DFT results

- trigonal Sn2AgAuCo (P3m1): HSE06 hybrid DFT (remark: doubtful: it includes the strain energy of another functional's geometry) ΔE_f 0.14 eV atom⁻¹